Computed values

gallium(II) sulfide (GaS) (space group R-3m) | r²SCAN | electron DOS mass 0.65 m₀ | hole density-of-states effective mass 0.95 m₀ | average effective mass of holes with the r²SCAN functional 0.49 m₀ | minimum energy separation to the next conduction band for states near the CBM 0.65 eV | electron effective mass in the lightest direction 0.40 m₀ | m*e along the heaviest axis 0.40 m₀